Computed values

DFT (PBEsol) run on hcp Sc (P6_3/mmc, No. 194), +0.75% equibiaxial strain in (10-10) finished: softest optical mode frequency at q = 0 (negative if unstable) = 134.0 cm⁻¹